formula; space group; case; theory; ΔR between polarizations at 555 nm [points]
La2MgS3; P-3m1; -; r2SCAN+rVV10; 53
Cs₂GeH₃; P3m1; -; DFT-r2SCAN; 2
Ba₄Bi₃TeO₁₂; R3̄; -; r2SCAN+rVV10; 4
Ca₂NiCuH₆; Fm3̄m; -; DFT-r2SCAN; 0
KBa₂HfTe₅; Cmcm; -; r2SCAN+rVV10; 12
Y₄AsS₃; I4/mmm; -; DFT-r2SCAN; 5
Bi₅Ga₄O₁₁; Pmc2₁; wavelength: 555, thickness: 200; DFT-r2SCAN; 14
Ca₆Ta₇N₁₄; R3̄; wavelength: 555, thickness: 200; DFT-PBEsol; 2
Cs₆InO₃; C2/m; wavelength: 555, thickness: 200; r2SCAN+rVV10; 2
lanthanum hexaboride; Pm3̄m; -; DFT-r2SCAN; 0
Sr₇LaBi₆Br₂; Fm3̄m; -; r2SCAN+rVV10; 0
Cu₂SCl; P3̄m1; -; DFT-r2SCAN; 7